PBEsol ΔSCF on HSE06 geometries predicts that an O atom (bonded to 1 Si at 1.59 Å and 1 Hf at 2.01 Å with an angle of 142°; 1.3 Å from the defect's centre; 0.4 Å into the amorphous SiO2 from the interface) at an O vacancy (charge +2; 0.2 Å into the monoclinic HfO2 from the interface) in a stack of m-HfO2(001) on a-SiO2 (remark: atoms' shifts narrowly missed their lab check; one small model of the interface; includes a wider rearrangement of the stack; atoms move off their sites; the defect has rebonded away from its first site; not converged with the cell's size) has an EB(O 1s, with defect) − EB(O 1s, same atom without defect) of 0.23 eV, an O 1s initial-state shift referenced to the same atom without the defect of 0.18 eV and a final-state term of ΔEB(O 1s) relative to the same atom in the defect-free model of 0.05 eV.
PBEsol ΔSCF on r²SCAN+rVV10 geometries predicts that an O atom (bonded to C, and to Si and Ti of the surface) of intact adsorbed acetic acid on clean C54-TiSi2(001) (coverage 0.64 × 10¹⁴ cm⁻²) (remark: not checked against measurements; the thin slab distorts; the surface is metastable, as it has a lower form) has an O 1s binding energy shift relative to O bonded to C in gas-phase AcOH (work function of the adsorbate-free surface added) of -2.24 eV.
RPBE ΔSCF on r²SCAN+rVV10 geometries gives an O atom (in ClMoO2; bonded to Mo) of the adsorbed product of the step MoO2Cl2 → MoO2Cl* + Cl* on 0.25 ML O(hcp)/Ru(0001)-(2×2) (coverage 0.99 × 10¹⁴ cm⁻²) (remark: not checked against measurements; the product may have lower forms) an O 1s binding energy shift relative to O bonded to Mo in gas-phase MoO2Cl2 (work function of the adsorbate-free surface added) of -3.54 eV.
LAK ΔSCF on r²SCAN geometries gives an O atom (neighbours Ga at 1.87 Å (which has 5 O), Ga at 1.91 Å (4 O), In at 2.19 Å (5 O), In at 2.38 Å (6 O)) in InGaZnO4 in the amorphous phase (non-defective cell, melt-quench realization 3) (remark: not checked against measurements; a learned potential made the glass) an O 1s core-level binding energy shift relative to the O average in the defect-free film of 0.65 eV.